DFT results

Calculations on BaMnGa<sub>2</sub>Ge [P4/mmm, tetragonal] (under biaxial strain of +2.4% in the (100) plane) with WC yield a density of states N(E) averaged over approximately E<sub>F</sub> ± 0.2 eV of 0.450 states/eV per atom, a strain energy per atom of 15.41 meV/atom and an average of the two in-plane principal stresses (tension taken as positive) of 4.644 GPa.
Calculations on TiMoN<sub>2</sub> [Pmmn, orthorhombic] with HSE06 hybrid DFT yield a density of states N(E) averaged over approximately E<sub>F</sub> ± 0.2 eV of 0.116 states/eV per atom.